Relaxed structures from a DFT study of interstitial H near the interface of HfO2 on Ge(001)

They can include metastable forms and reference structures, such as a clean host or a free molecule. Learned potentials proposed many of the starting structures, and made any amorphous part.

A periodic cell (Ge88H5Hf37O86, charge +1), relaxed in r2SCAN:
216
Lattice="11.3521 0 0 0 11.3521 0 -0.0988 -0.4446 27.7928" pbc="T T T"
Ge 11.046 8.838 0.407
Ge 0.393 2.469 0.457
Ge 8.158 5.525 0.538
Ge 5.861 7.961 0.514
Ge 8.724 0.035 0.647
Ge 2.677 0.063 0.6
Ge 3.341 5.006 0.645
Ge 5.143 3.241 0.68
Ge 9.817 7.058 1.657
Ge 7.077 9.819 1.704
Ge 4.207 1.389 1.942
Ge 1.478 4.115 1.927
Ge 4.2 6.907 1.948
Ge 1.29 9.918 1.938
Ge 10.088 1.438 2.03
Ge 6.945 4.115 2.066
Ge 11.291 5.63 3.135
Ge 2.761 8.431 3.249
Ge 8.48 8.442 3.233
Ge 5.662 11.234 3.203
Ge 2.783 2.701 3.444
Ge 8.51 2.766 3.36
Ge 5.637 5.621 3.47
Ge -0.005 11.285 3.477
Ge 7.077 1.274 4.69
Ge 9.919 4.255 4.707
Ge 1.352 6.992 4.653
Ge 9.865 9.825 4.746
Ge 4.222 9.855 4.674
Ge 4.21 4.154 4.804
Ge 7.085 7.079 4.764
Ge 1.401 1.336 4.885
Ge 5.675 2.718 6.133
Ge 2.768 5.604 6.125
Ge 11.316 8.403 6.113
Ge 8.463 -0.098 6.153
Ge 11.305 2.812 6.181
Ge 8.502 5.65 6.159
Ge 5.633 8.471 6.151
Ge 2.85 11.246 6.196
Ge 7.075 4.177 7.537
Ge 4.189 7.025 7.537
Ge 1.38 9.814 7.549
Ge 4.274 1.334 7.595
Ge 9.87 1.352 7.559
Ge 1.393 4.22 7.592
Ge 9.923 7.036 7.598
Ge 7.059 9.87 7.592
Ge 11.309 -0.093 8.94
Ge 5.617 5.592 8.934
Ge 5.669 -0.078 9.025
Ge 2.839 2.786 8.971
Ge 8.488 2.793 8.988
Ge -0.022 5.619 9.014
Ge 2.776 8.411 8.988
Ge 8.513 8.482 9.001
Ge 1.382 1.344 10.309
Ge 7.056 7.023 10.312
Ge 7.089 1.369 10.412
Ge 4.227 4.211 10.436
Ge 9.942 4.181 10.416
Ge 4.199 9.838 10.371
Ge 1.351 7.043 10.465
Ge 9.932 9.894 10.473
Ge 2.768 -0.059 11.724
Ge 8.501 5.666 11.732
Ge 5.629 8.4 11.736
Ge 0.022 2.709 11.8
Ge 5.665 2.764 11.827
Ge 8.552 0.035 11.87
Ge 2.728 5.579 11.86
Ge -0.012 8.48 11.952
Ge 7.266 4.095 13.141
Ge 7.026 9.931 13.079
Ge 4.137 1.357 13.157
Ge 4.209 6.975 13.191
Ge 1.312 4.161 13.304
Ge 9.881 7.003 13.307
Ge 1.453 9.965 13.318
Ge 10.001 1.396 13.386
Ge 5.88 5.637 14.308
Ge 5.477 -0.167 14.462
Ge 10.801 5.121 14.536
Ge 8.185 8.36 14.503
Ge 3.223 8.768 14.518
Ge 9.103 3.319 14.631
Ge 2.604 2.544 14.664
O 6.778 7.204 14.703
Ge 0.184 0.145 14.877
O 4.365 10.003 15.263
O 1.435 1.364 15.527
H 6.266 0.548 15.577
H 11.267 5.426 15.948
O 5.851 5.187 16.03
O 3.531 2.805 16.116
O 2.5 8.458 16.065
O 8.046 8.781 16.23
O 8.706 3.018 16.339
O 3.058 5.632 16.33
O 10.764 10.887 16.329
H 1.998 9.936 16.517
O 8.485 5.936 16.703
Hf 6.612 7.091 16.848
O 4.917 7.963 17.132
O 0.174 8.067 17.269
O 2.003 10.555 17.295
O 4.219 0.506 17.421
Hf 1.982 6.953 17.43
O 5.79 2.991 17.489
Hf 7.505 4.182 17.522
Hf 4.027 4.383 17.509
O 8.072 0.542 17.573
Hf 2.394 1.355 17.682
Hf 4.076 9.659 17.703
O 0.34 5.72 17.856
O 6.09 10.253 17.861
Hf 6.121 1.056 17.961
O 2.184 3.313 18.071
Hf 0.034 9.926 18.089
Hf 8.094 9.857 18.084
Hf 9.889 6.77 18.173
O 5.879 5.585 18.389
O 0.455 1.081 18.538
O 7.539 7.743 18.527
Hf 9.667 1.627 18.575
O 9.756 8.731 18.742
O 2.606 8.333 18.776
O 10.475 3.546 18.881
O 2.856 5.618 18.86
O 8.014 2.779 19.027
O 8.379 5.291 19.007
O 9.798 10.994 19.12
Hf 0.921 4.331 19.234
O 2.826 1.135 19.726
O 4.113 10.05 19.711
O 4.262 3.702 19.834
O 5.762 0.909 19.894
O 0.937 10.164 19.864
Hf 6.813 6.455 19.955
O 7.591 10.138 20.039
O 10.327 6.318 20.085
Hf 9.121 4.038 20.492
Hf 0.965 0.843 20.638
O 5.945 8.144 20.592
O 9.989 1.755 20.662
Hf 2.548 9.084 20.731
O 1.186 2.876 20.768
Hf 3.447 5.398 20.817
Hf 4.415 2.054 20.883
Hf 5.765 10.253 20.856
O 1.325 5.455 20.952
Hf 9.304 10.261 21.066
O 7.884 5.451 21.37
O 3.359 7.307 21.377
O 5.394 5.742 21.486
O 10.52 4.375 21.903
O 9.387 8.463 21.899
Hf 10.975 6.656 21.95
O 0.849 8.332 22.046
O 1.992 10.858 22.009
O 10.853 -0.183 22.118
O 8.113 3.061 22.109
O 4.134 9.504 22.156
O 8.25 0.101 22.325
O 5.403 0.328 22.363
O 3.194 1.734 22.462
O 5.365 3.108 22.471
O 3.076 4.344 22.487
Hf 5.137 7.698 22.451
Hf 1.042 3.912 22.565
Hf 9.578 1.777 22.738
Hf 6.759 4.501 22.775
O 6.711 9.241 22.764
O 0.263 2.075 23.29
Hf 3.591 -0.122 23.369
O 6.76 6.68 23.424
Hf 0.587 9.871 23.353
O 0.802 5.775 23.499
O 9.59 6.441 23.466
Hf 8.352 8.14 23.722
Hf 6.753 -0.202 23.92
Hf 3.872 3.167 23.95
O 2.37 9.827 24.324
O 9.528 3.319 24.447
O 4.572 7.452 24.374
O 10.289 9.091 24.361
O 9.045 0.875 24.554
O 1.858 3.653 24.596
O 7.371 4.49 24.746
O 4.889 4.711 24.721
O 4.971 10.422 24.698
O 6.563 1.65 24.823
O 3.057 1.36 24.905
O 0.196 -0.085 24.995
O 7.924 9.802 24.978
Hf 9.362 5.32 25.114
Hf 1.076 1.751 25.171
Hf 6.053 6.269 25.343
Hf 1.48 5.703 25.433
O 8.113 6.939 25.52
Hf 8.164 2.441 25.644
Hf 3.633 8.84 25.602
Hf 9.69 10.614 25.578
O 2.169 7.496 25.791
O 11.029 5.655 26.145
O 11.169 2.451 26.616
O 5.219 7.803 26.666
O 2.674 4.845 26.837
H 0.24 8.029 26.871
O 8.478 0.603 26.972
O 8.605 4.09 26.969
H 5.526 2.417 27.058
O 3.369 9.942 27.254
O 1.523 0.846 27.551
O 6.652 6.026 27.617
O 9.844 9.793 27.565

A periodic cell (Ge88H5Hf37O86, charge -1), relaxed in r2SCAN:
216
Lattice="11.3521 0 0 0 11.3521 0 -0.0988 -0.4446 27.7928" pbc="T T T"
Ge 11.085 8.775 0.437
Ge 0.392 2.427 0.468
Ge 8.171 5.497 0.538
Ge 5.878 7.935 0.502
Ge 2.695 0.02 0.628
Ge 3.32 4.976 0.648
Ge 5.131 3.204 0.66
Ge 8.768 11.319 0.671
Ge 9.833 7.01 1.675
Ge 7.088 9.78 1.713
Ge 1.476 4.07 1.945
Ge 4.212 6.872 1.939
Ge 4.221 1.356 1.956
Ge 6.946 4.07 2.048
Ge 1.313 9.867 1.967
Ge 10.1 1.394 2.057
Ge 11.296 5.583 3.156
Ge 8.487 8.397 3.242
Ge 5.675 11.197 3.213
Ge 2.776 8.378 3.271
Ge 8.503 2.721 3.366
Ge 2.785 2.656 3.455
Ge 5.641 5.574 3.462
Ge 0.006 11.235 3.497
Ge 7.079 1.231 4.708
Ge 9.916 4.207 4.717
Ge 1.356 6.943 4.674
Ge 4.233 9.815 4.684
Ge 4.211 4.114 4.811
Ge 7.087 7.032 4.764
Ge 9.866 9.777 4.763
Ge 1.408 1.289 4.896
Ge 5.668 2.673 6.145
Ge 2.769 5.553 6.146
Ge 11.312 8.35 6.133
Ge 11.307 2.759 6.187
Ge 8.499 5.606 6.165
Ge 5.639 8.425 6.159
Ge 2.851 11.2 6.207
Ge 8.461 11.205 6.172
Ge 7.072 4.137 7.541
Ge 4.19 6.986 7.547
Ge 4.262 1.292 7.611
Ge 9.875 1.304 7.568
Ge 1.389 4.159 7.609
Ge 9.913 6.983 7.623
Ge 1.378 9.768 7.557
Ge 7.052 9.821 7.615
Ge 5.613 5.547 8.941
Ge 5.642 -0.129 9.041
Ge 2.832 2.736 9.007
Ge 8.487 2.75 8.981
Ge -0.033 5.548 9.03
Ge 2.77 8.367 8.996
Ge 8.502 8.431 9.032
Ge 11.307 11.206 8.953
Ge 1.376 1.276 10.339
Ge 7.036 6.967 10.342
Ge 7.073 1.337 10.387
Ge 9.932 4.109 10.443
Ge 4.174 9.789 10.402
Ge 4.227 4.184 10.458
Ge 1.35 6.981 10.455
Ge 9.93 9.848 10.493
Ge 2.756 -0.111 11.784
Ge 8.526 0.019 11.844
Ge 0.019 2.639 11.833
Ge 5.67 2.727 11.826
Ge 8.492 5.605 11.753
Ge 5.591 8.342 11.767
Ge 2.716 5.546 11.886
Ge -0.004 8.402 11.946
Ge 7.02 9.884 13.036
Ge 4.124 1.367 13.153
Ge 7.243 4.064 13.181
Ge 1.337 4.084 13.306
Ge 4.154 6.964 13.27
Ge 9.863 6.953 13.315
Ge 9.975 1.321 13.406
Ge 1.413 9.887 13.355
Ge 5.876 5.654 14.332
Ge 5.496 -0.169 14.392
H 9.865 9.757 14.374
Ge 10.831 5.077 14.511
Ge 8.232 8.399 14.507
Ge 9.128 3.284 14.631
Ge 3.157 8.754 14.65
Ge 2.756 2.648 14.721
O 6.781 7.238 14.694
Ge 10.955 10.85 14.753
O 4.372 10.022 15.215
H 6.317 0.479 15.526
O 4.009 3.427 15.618
O 1.827 1.562 15.74
H 11.253 5.366 15.94
O 5.897 5.291 16.068
O 8.031 8.852 16.234
O 3.014 5.821 16.298
O 2.58 8.542 16.27
O 8.782 3.032 16.36
O 10.837 10.892 16.49
O 8.497 5.975 16.678
Hf 6.631 7.181 16.845
O -0.03 7.983 17.055
O 4.986 8.107 17.184
O 4.303 0.616 17.319
Hf 4.089 4.536 17.368
Hf 1.828 6.962 17.446
O 8.067 0.563 17.491
O 5.839 3.078 17.507
Hf 7.545 4.227 17.485
Hf 4.048 9.851 17.535
O 2.085 10.613 17.626
Hf 2.331 1.264 17.725
O 2.404 3.338 17.91
O 0.288 5.681 17.912
Hf 6.179 1.153 17.953
Hf 0.238 9.768 18.103
Hf 8.176 9.905 18.145
Hf 9.85 6.808 18.193
O 6.111 10.324 18.171
O 5.872 5.675 18.382
Hf 9.74 1.636 18.509
O 7.655 7.768 18.52
O 0.5 1.294 18.645
O 2.862 5.689 18.824
O 10.532 3.558 18.939
O 9.865 8.723 18.945
O 9.836 11.002 18.911
O 8.094 2.78 19.007
O 8.358 5.301 18.975
O 1.809 8.328 18.963
Hf 1.063 4.24 19.15
O 3.964 9.877 19.558
O 5.757 0.995 19.862
O 2.868 1.124 19.855
O 4.263 3.764 19.921
Hf 6.828 6.488 19.936
O 10.239 6.262 20.119
O 7.744 10.21 20.133
O 0.577 10.292 20.1
Hf 9.182 4.119 20.457
O 5.988 8.201 20.523
Hf 5.732 10.269 20.569
O 10.121 1.558 20.672
Hf 0.985 0.922 20.783
O 1.261 2.952 20.77
Hf 3.444 5.456 20.803
Hf 2.418 9.116 20.761
Hf 4.414 2.089 20.908
O 1.326 5.459 20.893
Hf 9.611 10.261 20.928
O 7.903 5.491 21.336
O 3.379 7.386 21.312
O 5.411 5.805 21.461
O 10.529 4.393 21.933
Hf 10.96 6.679 21.928
O 9.495 8.5 21.909
O 8.164 3.077 22.035
O 4.189 9.579 22.037
O 0.883 8.314 22.085
O 1.999 10.852 22.052
O 5.43 0.336 22.247
O 10.852 -0.223 22.353
O 8.352 0.117 22.381
Hf 5.173 7.773 22.401
O 3.201 1.77 22.499
Hf 1.045 3.974 22.549
O 3.084 4.448 22.532
O 5.369 3.152 22.568
Hf 9.586 1.728 22.712
Hf 6.821 4.51 22.733
O 6.755 9.204 22.776
O 0.337 2.045 23.182
Hf 3.643 -0.113 23.319
O 9.575 6.441 23.438
O 6.769 6.697 23.387
Hf 0.624 9.821 23.437
O 0.809 5.835 23.488
Hf 8.388 8.173 23.689
Hf 6.788 -0.236 23.762
Hf 3.833 3.243 23.98
O 4.593 7.485 24.327
O 2.472 9.795 24.283
O 9.569 3.383 24.435
O 10.363 9.006 24.451
O 1.794 3.687 24.599
O 9.452 0.938 24.654
O 7.355 4.566 24.696
O 5.002 10.454 24.656
O 6.87 1.569 24.769
O 3.02 1.402 24.916
O 4.807 4.725 24.907
O 8.021 9.885 24.913
O 0.361 -0.191 25.101
Hf 1.04 1.736 25.1
Hf 9.337 5.358 25.096
Hf 6.062 6.281 25.291
Hf 1.461 5.728 25.422
O 8.112 6.994 25.508
Hf 3.679 8.85 25.585
Hf 9.787 10.567 25.606
Hf 8.392 2.35 25.691
O 2.21 7.505 25.797
O 11.01 5.703 26.131
O 11.136 2.374 26.626
O 5.255 7.802 26.657
O 2.551 4.834 26.891
H 0.308 7.978 26.915
O 8.559 0.54 27.005
H 5.514 2.354 27.048
O 8.624 4.09 26.959
O 3.399 9.938 27.261
O 1.531 0.81 27.631
O 6.686 6.018 27.63
O 9.884 9.723 27.607

A periodic cell (Ge88H5Hf37O86, charge -1), relaxed in r2SCAN:
216
Lattice="11.3521 0 0 0 11.3521 0 -0.0988 -0.4446 27.7928" pbc="T T T"
Ge 11.085 8.855 0.4
Ge 0.422 2.495 0.474
Ge 8.207 5.544 0.514
Ge 5.9 7.976 0.484
Ge 8.753 0.045 0.647
Ge 2.723 0.071 0.586
Ge 5.167 3.275 0.659
Ge 3.358 5.045 0.661
Ge 9.857 7.074 1.647
Ge 7.103 9.834 1.699
Ge 4.247 1.412 1.924
Ge 1.51 4.133 1.945
Ge 4.246 6.936 1.948
Ge 1.325 9.94 1.935
Ge 10.116 1.448 2.034
Ge 6.98 4.141 2.044
Ge 11.322 5.655 3.14
Ge 2.796 8.454 3.249
Ge 8.514 8.458 3.225
Ge 5.696 11.262 3.195
Ge 2.824 2.714 3.443
Ge 8.535 2.788 3.353
Ge 0.03 -0.05 3.481
Ge 5.677 5.639 3.465
Ge 7.106 1.297 4.69
Ge 9.943 4.278 4.703
Ge 1.381 7.017 4.657
Ge 9.895 9.841 4.746
Ge 4.252 9.89 4.667
Ge 4.244 4.175 4.803
Ge 7.117 7.101 4.762
Ge 1.436 1.356 4.885
Ge 5.703 2.74 6.138
Ge 2.799 5.626 6.127
Ge -0.013 8.421 6.125
Ge 5.668 8.51 6.139
Ge 2.874 -0.09 6.203
Ge 8.493 -0.077 6.152
Ge -0.015 2.837 6.173
Ge 8.529 5.672 6.162
Ge 9.902 1.379 7.55
Ge 7.099 4.207 7.543
Ge 4.21 7.079 7.518
Ge 4.3 1.348 7.597
Ge 1.417 4.24 7.596
Ge 9.942 7.054 7.614
Ge 1.396 9.839 7.564
Ge 7.097 9.891 7.601
Ge 5.642 5.662 8.906
Ge 5.698 -0.061 9.029
Ge 11.312 -0.073 8.952
Ge 2.855 2.792 8.971
Ge 8.524 2.817 8.981
Ge 0.001 5.637 9.028
Ge 2.796 8.439 9.002
Ge 8.541 8.502 9.032
Ge 1.392 1.349 10.321
Ge 7.06 7.062 10.347
Ge 7.145 1.377 10.397
Ge 9.964 4.198 10.436
Ge 4.242 4.278 10.368
Ge 4.236 9.852 10.385
Ge 1.361 7.071 10.484
Ge 9.949 9.918 10.522
Ge 2.808 -0.034 11.728
Ge 5.72 2.861 11.699
Ge 8.533 5.71 11.748
Ge 0.033 2.708 11.824
Ge 2.725 5.57 11.845
Ge 5.659 8.455 11.805
Ge 8.506 0 11.926
Ge 0.03 8.514 12.014
Ge 4.187 1.513 13.003
Ge 7.29 4.112 13.118
Ge 4.192 6.958 13.175
Ge 6.839 10.113 13.231
Ge 1.302 4.186 13.329
Ge 10.03 1.34 13.39
Ge 9.842 7.078 13.364
Ge 1.569 9.969 13.384
Ge 5.875 5.632 14.288
Ge 10.764 5.146 14.525
Ge 8.074 8.451 14.511
Ge 2.609 2.549 14.646
Ge 9.121 3.286 14.596
Ge 3.261 8.666 14.645
Ge 5.034 0.011 14.664
O 6.733 7.207 14.717
Ge 0.254 0.101 14.899
H 3.568 0.291 15.202
O 4.68 9.625 15.286
O 1.388 1.424 15.527
H 6.078 0.661 15.596
O 5.799 5.182 16.008
H 11.224 5.376 15.952
O 3.529 2.781 16.112
O 2.589 8.393 16.224
O 8.709 2.986 16.304
O 2.962 5.57 16.348
O 7.96 8.766 16.271
O 10.872 10.794 16.333
O 8.412 5.891 16.682
Hf 6.546 7.088 16.861
O 0.006 7.888 17.033
Hf 1.829 6.864 17.429
O 4.884 7.902 17.408
O 8.064 0.447 17.472
O 4.301 0.463 17.46
O 5.766 2.967 17.484
Hf 7.473 4.14 17.469
Hf 3.973 4.355 17.525
O 2.063 10.604 17.495
Hf 3.989 9.692 17.605
Hf 2.417 1.268 17.67
O 0.241 5.62 17.938
Hf 6.191 1.049 17.956
Hf 0.235 9.693 18.022
O 2.196 3.285 18.104
Hf 8.154 9.777 18.143
Hf 9.802 6.69 18.198
O 6.096 10.203 18.203
O 5.848 5.523 18.372
Hf 9.719 1.513 18.475
O 7.601 7.651 18.531
O 0.491 1.162 18.566
O 9.844 8.591 18.845
O 9.848 10.867 18.828
O 2.796 5.631 18.887
O 1.911 8.32 18.876
O 8.024 2.661 18.969
O 10.45 3.432 18.963
O 8.324 5.2 18.972
Hf 0.896 4.228 19.278
O 3.949 9.869 19.612
O 2.865 1.093 19.746
O 5.769 0.928 19.87
O 4.237 3.717 19.861
Hf 6.77 6.383 19.927
O 7.753 10.144 20.13
O 0.569 10.173 20.058
O 10.21 6.128 20.181
Hf 9.048 3.963 20.462
O 5.965 8.117 20.52
Hf 0.997 0.83 20.631
O 10.058 1.34 20.589
Hf 5.756 10.198 20.586
O 1.242 2.846 20.826
Hf 3.397 5.394 20.839
Hf 2.415 9.067 20.758
Hf 4.418 2.038 20.871
Hf 9.589 10.365 20.934
O 1.234 5.416 21.002
O 7.833 5.378 21.335
O 3.341 7.32 21.326
O 5.356 5.74 21.478
O 10.445 3.883 21.908
Hf 10.975 6.729 21.926
O 9.549 8.554 21.901
O 2.019 10.815 21.982
O 8.055 2.967 22.064
O 0.902 8.297 22.143
O 4.172 9.507 22.061
O 5.434 0.287 22.222
O 10.904 -0.152 22.358
O 8.372 0.105 22.352
Hf 5.162 7.723 22.398
O 3.22 1.72 22.471
O 5.34 3.106 22.477
O 3.035 4.366 22.53
Hf 1.008 3.868 22.621
Hf 9.679 1.802 22.723
O 6.752 9.196 22.719
Hf 6.763 4.456 22.773
Hf 3.654 -0.149 23.29
O 9.537 6.421 23.347
O 0.359 2.029 23.394
O 6.778 6.672 23.372
Hf 0.604 9.864 23.447
O 0.636 5.7 23.521
Hf 8.388 8.19 23.634
Hf 6.82 -0.199 23.727
Hf 3.866 3.175 23.956
O 4.606 7.464 24.332
O 2.435 9.864 24.311
O 9.578 3.394 24.425
O 10.332 9.048 24.435
O 9.271 0.966 24.601
O 5.009 10.406 24.623
O 6.711 1.62 24.729
O 1.88 3.675 24.664
O 7.407 4.51 24.735
O 4.921 4.703 24.733
O 3.121 1.378 24.916
O 7.972 9.866 24.891
O 0.289 -0.151 25.133
Hf 9.398 5.368 25.056
Hf 1.147 1.709 25.235
Hf 6.097 6.289 25.285
Hf 1.465 5.721 25.429
O 8.139 6.981 25.461
Hf 8.252 2.452 25.61
Hf 3.695 8.868 25.55
Hf 9.713 10.626 25.579
O 2.191 7.519 25.676
O 11.021 5.732 26.165
O 11.2 2.475 26.64
O 5.255 7.812 26.639
O 2.642 4.954 26.889
H 0.303 8.063 26.872
O 8.503 0.601 26.974
H 5.546 2.45 27.035
O 8.65 4.114 26.952
O 3.399 9.943 27.236
O 1.584 0.894 27.573
O 6.709 6.057 27.604
O 9.862 9.791 27.578

A periodic cell (Ge88H5Hf37O86, charge -1), relaxed in r2SCAN:
216
Lattice="11.3521 0 0 0 11.3521 0 -0.0988 -0.4446 27.7928" pbc="T T T"
Ge 11.059 8.811 0.43
Ge 0.376 2.47 0.491
Ge 8.163 5.523 0.542
Ge 5.864 7.954 0.512
Ge 2.674 0.052 0.621
Ge 8.745 -0.001 0.666
Ge 5.107 3.231 0.668
Ge 3.302 5.008 0.674
Ge 9.814 7.041 1.68
Ge 7.07 9.805 1.716
Ge 4.199 1.379 1.962
Ge 1.461 4.098 1.972
Ge 6.925 4.099 2.049
Ge 4.201 6.895 1.956
Ge 1.283 9.903 1.962
Ge 10.081 1.412 2.061
Ge 11.271 5.61 3.166
Ge 5.653 11.216 3.217
Ge 2.748 8.403 3.26
Ge 8.463 8.42 3.252
Ge 8.479 2.743 3.361
Ge 2.764 2.672 3.473
Ge 5.62 5.59 3.478
Ge 11.333 11.258 3.508
Ge 7.059 1.255 4.71
Ge 9.887 4.225 4.715
Ge 1.335 6.969 4.676
Ge 4.205 9.825 4.676
Ge 4.19 4.13 4.827
Ge 7.059 7.051 4.777
Ge 9.84 9.8 4.774
Ge 1.383 1.306 4.914
Ge 11.29 8.373 6.136
Ge 5.646 2.685 6.158
Ge 11.268 2.78 6.196
Ge 2.739 5.571 6.154
Ge 8.469 5.614 6.168
Ge 5.596 8.437 6.165
Ge 2.833 11.201 6.206
Ge 8.431 11.227 6.182
Ge 4.246 1.28 7.61
Ge 9.844 1.322 7.588
Ge 1.351 4.178 7.614
Ge 7.044 4.15 7.557
Ge 4.151 6.997 7.568
Ge 9.883 6.999 7.607
Ge 1.361 9.78 7.567
Ge 7.003 9.844 7.609
Ge 11.296 -0.128 8.956
Ge 2.788 2.708 8.971
Ge 8.446 2.758 9.011
Ge 5.581 5.559 8.956
Ge 11.283 5.584 9.031
Ge 2.735 8.38 9.029
Ge 8.456 8.443 8.992
Ge 5.616 -0.123 9.076
Ge 7.001 7.014 10.335
Ge 1.368 1.273 10.369
Ge 7.055 1.333 10.443
Ge 4.181 4.126 10.404
Ge 9.898 4.145 10.441
Ge 4.139 9.798 10.446
Ge 9.889 9.846 10.436
Ge 1.29 7.005 10.492
Ge 8.437 5.64 11.736
Ge 8.552 -0.02 11.85
Ge -0.017 2.661 11.813
Ge 5.581 2.701 11.848
Ge 2.675 5.474 11.802
Ge 5.569 8.357 11.807
Ge 2.682 -0.159 11.856
Ge 11.208 8.424 11.963
Ge 7.161 4.099 13.124
Ge 6.99 9.967 13.086
Ge 4.115 1.272 13.239
Ge 4.074 6.863 13.157
Ge 1.266 4.126 13.303
Ge 9.969 1.348 13.395
Ge 9.759 6.976 13.36
Ge 1.24 9.852 13.411
H 4.128 9.686 13.898
Ge 5.791 5.645 14.334
Ge 3.089 8.674 14.398
Ge 9.018 3.295 14.54
Ge 10.737 5.083 14.524
Ge 5.751 0.065 14.589
Ge 8.059 8.374 14.561
Ge 2.591 2.541 14.67
O 6.63 7.235 14.752
Ge 0.166 0.151 14.957
H 6.677 1.11 15.265
O 1.427 1.378 15.512
O 5.202 10.274 15.758
H 11.191 5.356 15.948
O 3.517 2.824 16.116
O 5.79 5.198 16.05
O 3.119 8.491 16.122
O 8.593 2.991 16.229
O 3.041 5.632 16.306
O 7.909 8.781 16.287
O 10.813 11.024 16.476
O 0.559 8.275 16.595
O 8.419 5.891 16.687
Hf 6.541 7.113 16.924
Hf 1.97 7.06 17.304
O 2.198 10.689 17.383
O 8.182 0.421 17.519
O 5.763 3.018 17.521
Hf 7.446 4.139 17.456
Hf 3.973 4.405 17.527
Hf 4.196 9.864 17.472
O 4.398 0.693 17.55
O 5.02 8.01 17.607
Hf 2.489 1.329 17.725
O 0.262 5.881 17.873
Hf 0.395 9.765 17.954
Hf 6.323 1.136 18.073
O 2.154 3.356 18.076
Hf 9.703 6.582 18.238
Hf 8.242 9.782 18.185
O 9.991 8.539 18.336
O 6.181 10.326 18.34
O 5.845 5.566 18.393
Hf 9.797 1.459 18.521
O 0.519 1.17 18.608
O 7.679 7.642 18.598
O 8.022 2.614 18.916
O 10.451 3.505 18.893
O 2.806 5.669 18.863
O 1.941 8.342 18.857
O 8.278 5.158 18.997
O 9.875 10.82 19.061
Hf 0.883 4.377 19.207
O 3.981 9.964 19.576
O 2.891 1.167 19.795
O 4.256 3.761 19.884
O 5.843 1.014 19.972
Hf 6.755 6.401 19.97
O 0.816 10.272 19.975
O 10.182 6.144 20.193
O 7.755 10.066 20.181
Hf 9.057 3.932 20.466
O 10.021 1.498 20.639
O 5.982 8.146 20.561
Hf 5.744 10.242 20.569
Hf 1.03 0.886 20.673
Hf 2.476 9.148 20.698
O 1.225 2.953 20.758
Hf 3.386 5.45 20.82
Hf 4.434 2.101 20.913
O 1.224 5.495 20.982
Hf 9.463 10.473 21.111
O 7.853 5.387 21.339
O 3.359 7.365 21.32
O 5.355 5.763 21.498
O 10.427 3.963 21.94
Hf 10.981 6.767 21.937
O 9.531 8.605 21.924
O 2.032 10.861 22.026
O 8.039 2.999 22.076
O 0.891 8.344 22.094
O 4.194 9.56 22.057
O 10.935 -0.105 22.348
O 5.422 0.333 22.292
O 8.335 0.201 22.427
Hf 5.15 7.762 22.41
O 3.188 1.774 22.484
O 3.038 4.426 22.529
O 5.334 3.146 22.552
Hf 1.016 3.921 22.577
Hf 9.672 1.897 22.78
Hf 6.77 4.499 22.781
O 6.761 9.222 22.796
Hf 3.642 -0.104 23.31
O 0.367 2.081 23.359
O 9.54 6.455 23.375
O 6.764 6.699 23.387
Hf 0.633 9.877 23.421
O 0.662 5.759 23.503
Hf 8.379 8.21 23.681
Hf 6.758 -0.206 23.808
Hf 3.829 3.237 23.982
O 4.594 7.496 24.348
O 2.451 9.842 24.302
O 9.538 3.415 24.436
O 10.357 9.068 24.435
O 9.383 0.99 24.651
O 1.841 3.714 24.651
O 7.365 4.572 24.743
O 4.989 10.442 24.68
O 6.779 1.601 24.824
O 4.844 4.74 24.841
O 3.089 1.418 24.931
O 8.007 9.905 24.933
O 0.343 -0.144 25.123
Hf 9.344 5.395 25.07
Hf 1.113 1.741 25.217
Hf 6.065 6.307 25.301
Hf 1.434 5.731 25.433
O 8.12 7.021 25.491
Hf 3.666 8.868 25.581
Hf 9.769 10.622 25.6
Hf 8.321 2.4 25.695
O 2.179 7.516 25.726
O 10.985 5.735 26.153
O 11.143 2.442 26.653
O 5.229 7.816 26.67
O 2.537 4.913 26.925
H 0.283 8.011 26.909
O 8.536 0.587 27.01
O 8.626 4.111 26.976
H 5.48 2.383 27.053
O 3.359 9.943 27.264
O 1.541 0.876 27.608
O 6.683 6.049 27.624
O 9.862 9.761 27.596
